- LiZrRhSn (F-43m): HSE06 theoretical largest spacing between adjacent energy levels near the Fermi level 1.784 eV, theoretical energy of the lowest unoccupied state relative to the highest occupied state 1.784 eV
- zinc oxide (ZnO), bismuth-for-zinc substitution, site fraction 1/24: PBEsol+U theoretical largest spacing between adjacent energy levels near the Fermi level 1.516 eV, theoretical energy of the lowest unoccupied state relative to the highest occupied state 0.000 eV [measured: undoped ZnO (wurtzite, P63mc): band gap = 3.2 eV]
- tin(II) oxalate (SnC2O4) (C2/c), phosphorus-for-carbon substitution, site fraction 1/12: HSE06 (remark: doubtful) theoretical largest spacing between adjacent energy levels near the Fermi level 1.586 eV
- ordered In0.625Al0.375As (P222): HISS theoretical largest spacing between adjacent energy levels near the Fermi level 1.558 eV, theoretical energy of the lowest unoccupied state relative to the highest occupied state 1.558 eV